Q: What does transition-state theory on HSE06-D3(BJ)//r2SCAN+rVV10 give for the reaction O-H* + HfCp(OMe)3 → O-Hf(OMe)3* + CpH (HfCp(OMe)3 = (cyclopentadienyl)trimethoxohafnium) at a full inhibitor layer of butanethiol (bound by BuSH + OH* → C4H9S* + H2O; 3.3 per nm²) on a-HfO2 with a surface OH coverage of 6.7 per nm² (1.19 nm² cell, gas at 10 Pa) (remark: not checked against measurements; one patch of a glass that a learned potential made; with estimated vibrations)?
A: The common logarithm of the net per-site reaction rate in s⁻¹ at 150 °C, competition from other reactions ignored is -15.8, the common logarithm of the net per-site reaction rate in s⁻¹ at 250 °C, competition from other reactions ignored is -14.2 and the common logarithm of the net per-site reaction rate in s⁻¹ at 350 °C, competition from other reactions ignored is -13.1.

Q: What does transition-state theory on rev-vdW-DF2//r2SCAN+rVV10 give for the reaction C5H13O2Si* + H2O → C5H14O3Si + H* at a full inhibitor layer of trimethoxy(propyl)silane (bound by Si(nPr)(OMe)3 + H* → SiC5H13O2* + CH4O; 1.8 per nm²) on TiN(111) covered by a complete O layer continuing the N sublattice, with H on one third of the O atoms (1.62 nm² cell, gas at 10 Pa) (remark: r2SCAN+rVV10 missed its lab check on layers' densities and losses; other bonds change too; with estimated vibrations)?
A: The common logarithm of the net per-site reaction rate in s⁻¹ at 150 °C, competition from other reactions ignored is -22.0, the common logarithm of the net per-site reaction rate in s⁻¹ at 250 °C, competition from other reactions ignored is -17.7, the common logarithm of the net per-site reaction rate in s⁻¹ at 350 °C, competition from other reactions ignored is -14.7 and the common logarithm of the net per-site reaction rate in s⁻¹ at 450 °C, competition from other reactions ignored is -12.5.

Task: estimate the transition-state theory on r2SCAN+rVV10 result for the reaction Hf(NMe2)4 → C8H23HfN4* + H* (by C-H scission; Hf(NMe2)4 = tetrakis(dimethylamido)hafnium) at a full inhibitor layer of butanethiol (bound by BuSH → C4H9S* + ½ H2; 6.1 per nm²), less one molecule per cell, on bare W(110) (1.48 nm² cell, gas at 10 Pa) (remark: not checked against measurements; a higher saddle may lie on the way; a product has no bond to the surface, and might desorb; an unconfirmed saddle; the reference layer relaxed to a lower form; with estimated vibrations).
Answer: common logarithm of the net per-site reaction rate in s⁻¹ at 150 °C, competition from other reactions ignored -31.8, common logarithm of the net per-site reaction rate in s⁻¹ at 250 °C, competition from other reactions ignored -27.0 and common logarithm of the net per-site reaction rate in s⁻¹ at 350 °C, competition from other reactions ignored -23.8

Task: estimate the transition-state theory on HSE06-D3(BJ)//r2SCAN+rVV10 result for the reaction Ru(EtCp)* + H2 → RuH(EtCp)* + H* (with that H on an atom that held the fragment) on product state of O-H* + Ru(EtCp)(NC4H4) → O-Ru(EtCp)* + pyrrole on a-SiO2 at 4.1 OH nm⁻² (1.45 nm² cell, gas at 10 Pa) (remark: not checked against measurements; no saddle was found; one patch of a glass that a learned potential made; the precursor's own reaction is doubtful; the product can fall back, so it assumes a further step that takes 1 s; the slab has a lower form).
Answer: common logarithm of the net per-site reaction rate in s⁻¹ at 150 °C, competition from other reactions ignored -16.4, common logarithm of the net per-site reaction rate in s⁻¹ at 250 °C, competition from other reactions ignored -15.3, common logarithm of the net per-site reaction rate in s⁻¹ at 350 °C, competition from other reactions ignored -14.5 and common logarithm of the net per-site reaction rate in s⁻¹ at 450 °C, competition from other reactions ignored -14.0

Task: estimate the transition-state theory on rev-vdW-DF2//r2SCAN+rVV10 result for the reaction Ru(EtCp)2 → C14H17Ru* + H* (by C-H scission; Ru(EtCp)2 = bis(ethylcyclopentadienyl)ruthenium) at a full inhibitor layer of chlorotrimethylsilane (bound by SiMe3Cl → SiC3H8Cl* + ½ H2; 2.5 per nm²), less one molecule per cell, on bare Ru(0001) (1.57 nm² cell, gas at 10 Pa) (remark: not checked against measurements; assumes that the H is carried off; the inhibitors move aside, over an unknown barrier; with estimated vibrations).
Answer: common logarithm of the net per-site reaction rate in s⁻¹ at 150 °C, competition from other reactions ignored 1.7, common logarithm of the net per-site reaction rate in s⁻¹ at 250 °C, competition from other reactions ignored 1.0 and common logarithm of the net per-site reaction rate in s⁻¹ at 350 °C, competition from other reactions ignored 0.7

Task: estimate the transition-state theory on rev-vdW-DF2//r2SCAN+rVV10 result for the reaction Mo(C6H6)2 → Mo(C6H6)* + C6H6* on bare Cu(111) (0.88 nm² cell, gas at 10 Pa) (remark: this method missed its lab check on sticking probabilities; a by-product's leaving isn't counted; a lower path may exist; a structure isn't fully relaxed; crowded by its periodic images; the product can fall back, so it assumes a further step that takes 1 s; with estimated vibrations).
Answer: common logarithm of the net per-site reaction rate in s⁻¹ at 150 °C, competition from other reactions ignored -9.5, common logarithm of the net per-site reaction rate in s⁻¹ at 250 °C, competition from other reactions ignored -7.5, common logarithm of the net per-site reaction rate in s⁻¹ at 350 °C, competition from other reactions ignored -6.1 and common logarithm of the net per-site reaction rate in s⁻¹ at 450 °C, competition from other reactions ignored -5.7